DFT results

* gaseous Co(CO)2(NO)(N2), name: dicarbonyl(dinitrogen)(nitrosyl)cobalt: ωB97M-V without VV10//ωB97X-D3(BJ) (remark: spin-contaminated) electric dipole moment 2.27 D
* amorphous SiO2 with 4.1 OH/nm², band of the torsion of OH bonded to Si (mixed with the symmetric N-C stretch of CH3 bonded to N; the higher in wavenumber of 2 such; one mode per cell) at the reacting site after the step O-H* + SiMe2(NMe2)2 → O-SiMe(NMe2)2* + CH4, 1.5 nm² cell: r2SCAN+rVV10 (remark: not checked against measurements; one small patch, and a learned potential made the glass; the product may have lower forms) out-of-plane IR intensity per cell 8.0 km/mol
* product complex of the gas-phase ligand exchange Cu(acac)2 + BH3 → CuH(acac) + BH2OC(CH3)(CHC(CH3)(O)), doublet; acac: acetylacetonate: ωB97M-V//ωB97X-D3(BJ) (remark: not checked against measurements) relative enthalpy at 298 K (vs. separated reactants) -86.0 kJ mol⁻¹
* amorphous InGaZnO4 of low density (5.24 g/cm³), O atom (neighbours Ga at 1.85 Å (which has 4 O), Ga at 1.91 Å (5 O), Ga at 1.92 Å (4 O)), defect-free, quenched sample 2, 1 eV broadening, energy scale calibrated to ZnO's measured peak: r2SCAN with a full core hole (remark: not checked against measurements; a learned potential made the glass) σ_peak (O K-edge absorption, 1st of 4 peaks) 1.41 Mb, X-ray absorption cross-section σ at the 2nd of 4 O K-edge peaks 1.01 Mb, σ_peak (O K-edge XAS, peak 3 of 4) 0.52 Mb, oxygen K-edge X-ray absorption cross section at peak 4 of 4 0.36 Mb
* otherwise H-terminated Si(001)-(2×1) with nonrebonded SB steps, reaction Si2H6(g) → Si2H5* + H* (dissociative adsorption) at two neighbouring atoms of a step's edge (bare Si and bare Si), 4.73 nm² cell: transition-state theory on rev-vdW-DF2//r2SCAN+rVV10 (remark: r2SCAN+rVV10 missed its lab check on barriers; a spin crossing wasn't calculated; its electronic state is in doubt) decadic logarithm of the rate per available site in 1/s, from the gas phase over the barrier, at 1 Torr and 400 °C 4.1, decadic logarithm of the rate per available site in 1/s, from the gas phase over the barrier, at 1 Torr and 600 °C 3.7, decadic logarithm of the rate per available site in 1/s, from the gas phase over the barrier, at 1 Torr and 800 °C 3.5, decadic logarithm of the rate per available site in 1/s, from the gas phase over the barrier, at 1 Torr and 1000 °C 3.3
* perovskite (BaZrO3)_8 containing 2 substitutional Ca at Ba positions, one quasi-random cell, stress-free: PBEsol (remark: not checked against measurements; the perovskite cell's tilts and polarity may come from its cation order) E_form from 0.75 perovskite-type BaZrO3 and 0.25 perovskite-type CaZrO3 139.8 meV per formula unit
* reaction MoO(PhEt)* → MoO* + PhEt* on Mo(111), PhEt: ethylbenzene: harmonic transition-state theory on rev-vdW-DF2 (remark: this method missed its lab check on barriers) log10 of the forward rate coefficient in s⁻¹ at 200 °C 5.1, log10 of the forward rate coefficient in s⁻¹ at 300 °C 6.5, log10 of the forward rate coefficient in s⁻¹ at 400 °C 7.5, log10(k_rev/s⁻¹) at 300 °C, per site at unit coverages 8.6
* CCHCCHC(a) → CCHC(a) + CHC(a) on the ruthenium (0001) surface: r2SCAN+rVV10//rev-vdW-DF2 (remark: the same calculation in rev-vdW-DF2 missed its lab check) forward barrier Ea,fwd, referenced to the adsorbed reactant 1.19 eV
* (111) surface of germanium with every outermost atom terminated by a single hydrogen atom, etch step (*Ge)3GeF + HF(g) → (*Ge)2GeF2 + *GeH (HF breaking the Ge-Ge back bond), 1.25 nm² cell: r2SCAN+rVV10 (remark: not checked against measurements) initial-state adsorption energy Ead (negative for binding) -0.47 eV, ΔE (separated reactants → product) 0.24 eV
* 2H-MoSe2, F_i, in the growth that favours it most, with chemical potentials relative to the elements of -2.8 eV for F: r2SCAN+rVV10 with HSE06 band edges (remark: a lower state may be missing; not checked against measurements) E_f(q = +1, EF = E_VBM) 2.24 eV, E_f(q = -1, EF = E_VBM) 2.19 eV, formation energy with the Fermi level at midgap 1.49 eV
* amorphous In-Ga oxide (In:Ga = 1:2), Ga atom (bonded to 5 O; 3.73 Å from the defect) at interstitial H (charge -1; as a hydroxyl; nearest metals Ga at 2.4 Å, In at 2.5 Å, In at 2.8 Å, Ga at 2.9 Å and Ga at 3.0 Å): HSE06 on r2SCAN geometries (remark: such values missed their lab check; a learned potential made the glass; it may ionize in a larger cell; metals trap two of the electrons, and in HSE06 such forms are almost never as stable as charge +1) NQCC C_Q for Ga-71 8.7 MHz
* hexagonal intermetallic ScRe2 (No. 194), r2SCAN structure: PBEsol + Boltzmann transport with a constant mean free path (remark: not checked against measurements) orbital MR (B ⊥ I, Bλ = 100 T nm, three-axis average) 1.9 %, orbital MR (B ⊥ I, Bλ = 1000 T nm, three-axis average) 47 %, orbital Δρ∥/ρ0 averaged over three axes at Bℓ = 100 T·nm 0.69 %, orbital Δρ∥/ρ0 averaged over three axes at Bℓ = 1000 T·nm 11 %
* OSG network (SiCOH) of composition Si30C10O55H30 with a third as many CH3 groups as silicon atoms, reaction Si-CH3 + HF → Si-F + CH4 of one molecule with one Si-CH3 bond, at one 1.83 Å bond picked as typical, with the attacked Si bonded to 3 O and 1 C, and the leaving C to 3 H and 1 Si at angles of 110°, 110° and 112° to the bond: PBE0-D3(BJ) on r2SCAN+rVV10 geometries (remark: not checked against measurements; the glass is a bond-switching model) energy of the unreacted molecule adjacent to the bond vs. the isolated molecule and guest-free glass -0.41 eV
* cubic gallium monoarsenide, Br-for-As substitution, net charge +2 per defect, number density 1 x 10^20/cm^3, scattering by free charge carriers excluded: PBEsol (partly with r2SCAN force constants) + T-matrix and Boltzmann transport (remark: the same calculation in r2SCAN missed its lab check on dopants that give free carriers; the defect's scattering is probably a little low) phonon thermal conductivity at room temperature with mean free paths limited to 20 nm by boundary scattering 4.92 W m⁻¹ K⁻¹, phonon thermal conductivity at room temperature with mean free paths limited to 100 nm by boundary scattering 9.07 W m⁻¹ K⁻¹, phonon thermal conductivity at room temperature with mean free paths limited to 1000 nm by boundary scattering 15.1 W m⁻¹ K⁻¹
* fcc Ir Σ3(112)[1-10] symmetrical tilt grain boundary with S solute, one solute atom per 0.72 nm²: RPBE (remark: only its sign in r2SCAN was checked against measurements) effect of solute on work of separation, per solute atom, Rice-Wang (positive = cohesion-enhancing, negative = embrittling), ground-state solute site on either fracture surface -3.71 eV
* clean W(110) surface, adsorbed atomic F, coverage 0.88 per nm²: r2SCAN on r2SCAN+rVV10 geometries work function with the adsorbate present 4.94 eV
* non-crystalline Ga-Zn oxide of metal composition Ga:Zn = 1:2, O atom (bonded to 4 Zn; 3.01 Å from the defect) at an O vacancy holding one H (charge -1; as H on metal; the missing O was bonded to 4 Zn; nearest metals Zn at 1.6 Å, Zn at 1.8 Å, Zn at 1.9 Å, Zn at 2.1 Å and Zn at 2.9 Å): r²SCAN (remark: such values missed their lab check; a learned potential made the glass; it may ionize in a larger cell; metals trap two of the electrons, and in HSE06 such forms are almost never as stable as charge +1) ¹⁷O quadrupole coupling constant (C_Q) -2.53 MHz, ηQ 0.45
* Si dangling bond with three Si back-bonds near the SiO2/Si0.75Ge0.25(001) interface, the Si0.75Ge0.25 strained to Si, 0.8 Å into the Si0.75Ge0.25 from interface 2, total charge 0, reaction: Si• + H2 → Si-H + H: LC-ωPBE (remark: one path at one site in one model; the released atom ends up bonded, not free; an end point may not be fully relaxed; the path dips below its end; the same calculation in HSE06 missed its lab check) final-state energy, EFS, with the bare neutral dangling bond and H2 in the gas phase as the energy zero 0.62 eV
* beta-Si3N4, Zr_Si, neutral, 1e20 defects/cm³, 300 K, relaxation-time approximation: HSE06 (partly with r2SCAN force constants) + T-matrix and Boltzmann transport (remark: the same calculation in r2SCAN missed its lab check; may not be converged in the phonon mesh; this method makes the pure crystal's conductivity far too high) frequency up to which the spectral thermal conductivity integrates to 50% of κ_lat 2.7 THz, phonon mean free path ℓ at which the normalised accumulated κ is 50% 230 nm
* monoclinic ZrO2, O_i, charge -1, spin 1/2, about C1 symmetry, nucleus: O with 3 Zr at 2.05 to 2.16 Å, 2.52 Å from the atom with the most spin: HSE06 (remark: this charge is never the stable one) oxygen-17 hyperfine interaction tensor eigenvalue closest to zero -2.56 MHz, intermediate-magnitude principal value of the ¹⁷O hyperfine tensor -2.64 MHz, ¹⁷O HFC principal value Aii (greatest in magnitude) -20.2 MHz, core-polarization contribution to the ¹⁷O isotropic hyperfine coupling constant 4.68 MHz
* Si0.5Ge0.5(100)-(2×1):H (one H per dimer atom), etch step (*GeH)(*Si)2SiF + HF(g) → (*GeH)(*Si)SiF2 + *SiH (HF breaking the Si-Si back bond), at the Si that starts bonded to F at 1.62, Si at 2.35, Si at 2.36 and Ge at 2.46 Å, whose 2.36 Å bond breaks, 1.22 nm² cell: RPBE//r2SCAN+rVV10 (remark: not checked against measurements; one random arrangement of the alloy) initial-state adsorption energy Ead (negative for binding) -0.06 eV, ΔE (separated reactants → product) -0.47 eV
* single oxygen vacancy co-decorated with H and F near the amorphous Al2O3/amorphous InGaZnO4 heterointerface, 1.2 Å into the amorphous Al2O3 from interface 1: HSE06 (remark: one site in one model; includes a wider rearrangement of the stack; a lower structure may be missing; not checked against measurements) binding energy (positive if bound) relative to a free H atom and a free F atom (charge +2 before and after) 7.03 eV, binding energy (positive if bound) relative to a free H atom and a free F atom (Fermi level at the VBM of amorphous InGaZnO4) 7.03 eV, binding energy (positive if bound) relative to a free H atom and a free F atom (Fermi level at mid-gap of amorphous InGaZnO4) 7.03 eV, binding energy (positive if bound) relative to a free H atom and a free F atom (Fermi level at the CBM of amorphous InGaZnO4) 7.03 eV
* 180° polarization domain wall on the (110) plane of orthorhombic HfO2 (space group No. 29, Pca2_1), a twin that exchanges a and b, by the operation (b,-a,-c): PBEsol (remark: not checked against measurements; the cell's two walls differ) domain wall formation energy (DWE) 523.5 mJ/m², Eb for whole-wall migration by one step, oxygen staying within its cation tetrahedron 126.3 mJ/m²
* Nb(CH3)Cl on the Si-terminated (10-12) surface of NbSi2: r2SCAN+rVV10//rev-vdW-DF2 (remark: the same calculation in rev-vdW-DF2 missed its lab check) reaction energy to form it from solid niobium and gaseous CH4, HCl and H2 -1.68 eV
* interstitial hydrogen close to the interface of SiO2 with the (1-100) face of 4H-SiC, 2.9 Å into the 4H-SiC from interface 1, bonded to 1 C + 1 Si at charge +1, bonded to 3 Si at charge -1: TASK (remark: one site in one model; shallow levels aren't counted; its depth differs with its charge) stable charge state at the VBM of 4H-SiC 1 e, lowest-formation-energy charge state at the 4H-SiC conduction band minimum -1 e
* 3R-MoS2, Ti_i: DD-RSH-CAM (remark: a lower state may be missing; this method missed its lab check) upper limit of the stable charge-state range 2 e, lowest charge state that is stable 0.00 e
* orthorhombic antipolar ZrO2 (space group No. 61, Pbca) containing yttrium on 6.25% of its cation sites and charge-balancing oxygen vacancies on 1.56% of its O sites, clamped to the polar phase's (111) plane at 0% biaxial strain, in its own lowest orientation, one quasi-random Zr30Y2O63 cell: PBEsol (remark: not checked against measurements) energy referenced to the polar Pca21 film -6.5 meV per formula unit
* isolated neutral Cl–La atom pair, lowest electronic state found, positive if the La end is positive: scalar-relativistic r2SCAN dipole moment with the atoms 1.2 Å apart 3.29 D, dipole moment with the atoms 1.3 Å apart 1.47 D, dipole moment with the atoms 1.4 Å apart -2.15 D, dipole moment with the atoms 1.5 Å apart -1.20 D, dipole moment with the atoms 1.6 Å apart -0.37 D, dipole moment with the atoms 1.8 Å apart -0.09 D
* an adlayer of atomic O on Ni(111), 0.85 nm² cell: optB88-vdW//rev-vdW-DF2 (remark: not checked against measurements; the surface itself rearranges) ΔEf per adsorbate at 14.2 nm^-2 vs. O2(g), mean -1.62 eV
* one Ti atom on free-standing pristine monolayer 1H-WSe2, at 6% biaxial tension, at the transition state for passing through: r2SCAN+rVV10 (remark: the highest hop lies on one face, not in the crossing) out-of-plane distance from the centre plane of the sheet 3.11 Å, QB(Ti) 1.06 e, distance of closest approach between Ti and Se atoms 2.46 Å, distance of closest approach between Ti and W atoms 3.30 Å, energy required to deform the sheet 0.21 eV
* amorphous In-Ga-Zn-O (In:Ga:Zn = 1:3:6), O atom (bonded to 2 Ga and 1 Zn; 3.44 Å from the defect) at an O vacancy holding one H (charge +1; as H on metal; the missing O was bonded to 1 In and 2 Zn; nearest metals Zn at 1.9 Å, In at 2.1 Å, Zn at 2.4 Å, Zn at 3.0 Å and Zn at 3.0 Å): HSE06 on r2SCAN geometries (remark: such values missed their lab check; a learned potential made the glass) ¹⁷O quadrupole coupling constant (C_Q) 5.70 MHz
* Si dangling bond (backed by two Si and one Ge) with added F near the interface of HfO2/SiO2 on Si0.5Ge0.5(001) strained to Si, 0.6 Å into the Si0.5Ge0.5 from interface 1, the upper (001) face of Si0.5Ge0.5 against SiO2: HISS (remark: one site in one model; the site was built around H, so may be tight; a lower structure may be missing; not checked against measurements) ΔE_rxn for passivation at EF = (EC + EV)/2 of Si0.5Ge0.5 (molecular F2 reservoir, negative = exothermic) -5.14 eV, passivation reaction energy (negative if exothermic) from HF, releasing 1/2 H2 (Fermi level at mid-gap of Si0.5Ge0.5) -2.10 eV